Computed values

Crystal	Symmetry	Case	Functional	Remark	Result
IrCoAl4	P4/mmm	neutral Ir vacancy, 24-atom cell	GGA-PBE	-	electronic density of states near the Fermi level (within about 0.4 eV) 0.426 states/eV per atom
VTaSe4	P-6m2	neutral V vacancy, 24-atom cell	DFT-LDA	-	electronic density of states near the Fermi level (within about 0.4 eV) 0.698 states/eV per atom
PdPtGe	Cm	$\mathrm{Pb_{Ge}}$ center (next to 4 Pd and 5 Pt), 1 of 9 replaced	optB88-vdW	-	electronic density of states near the Fermi level (within about 0.4 eV) 0.254 states/eV per atom
Pt$_2$Al$_3$	P$\bar{3}$m1	$\mathrm{V_{Pt}}^{0}$ center, supercell of 30 atoms	GGA-PBE	doubtful	electronic density of states near the Fermi level (within about 0.4 eV) 0.225 states/eV per atom
HfTiW$_2$O$_8$	P1	-	r²SCAN	-	electronic density of states near the Fermi level (within about 0.4 eV) 0.436 states/eV per atom; ΔE$_{mix}$ vs. Pc HfWO$_4$ and Pc TiWO$_4$ 2.966 meV per atom
Si$_3$Ge$_2$Sn	P3m1	$\mathrm{Si_{Sn}}^{0}$ center, supercell of 24 atoms	DFT-LDA	-	electronic density of states near the Fermi level (within about 0.4 eV) 0.074 states/eV per atom
Hf$_4$WC$_5$	R$\bar{3}$m	-	GGA-PBEsol	-	electronic density of states near the Fermi level (within about 0.4 eV) 0.215 states/eV per atom
TiPdSi$_2$	P2$_1$/m	-	GGA-PBEsol	-	electronic density of states near the Fermi level (within about 0.4 eV) 0.413 states/eV per atom
Si$_7$C	C2/m	$\mathrm{V_{Si}}^{0}$ center (site 5 of 7), supercell of 32 atoms	GFN1-xTB (tight binding)	-	electronic density of states near the Fermi level (within about 0.4 eV) 0.238 states/eV per atom
In$_2$AlP$_2$Sb	P$\bar{3}$m1	$\mathrm{V_{In}}^{0}$ center, supercell of 24 atoms	GGA-PBEsol	-	electronic density of states near the Fermi level (within about 0.4 eV) 0.384 states/eV per atom
TiMo$_3$CN$_3$	P3m1	$\mathrm{F_{C}}$ center (next to 3 Mo and 3 Ti), F doping level: 16.7%	r²SCAN	-	electronic density of states near the Fermi level (within about 0.4 eV) 0.424 states/eV per atom
Ni$_6$AuCu$_2$Sn$_3$	P$\bar{3}$m1	-	GGA-PBE	-	electronic density of states near the Fermi level (within about 0.4 eV) 0.533 states/eV per atom